According to LDA, a (11-20)-oriented LaIrAl2 surface (R3m, no. 160) (4.4-Å-thick slab) has an electron work function of 3.12 eV. At the LDA level, a 2D slab of MnGeCl4 (C2/m, no. 12) (2L) shows an E_vac − E_CBM of 4.80 eV.